Task: estimate the r2SCAN+rVV10 result for C18H11ClN3O4Re (P-1).
Answer: number of electrons in occupied 2p states per N atom 3.5, VBM-referenced center of mass of the occupied N 2p partial DOS -4.52 eV, number of electrons in occupied 1s states per H atom 0.6, VBM-referenced center of mass of the occupied H 1s partial DOS -6.12 eV, number of electrons in occupied 3p states per Cl atom 5.6 and VBM-referenced center of mass of the occupied Cl 3p partial DOS -2.12 eV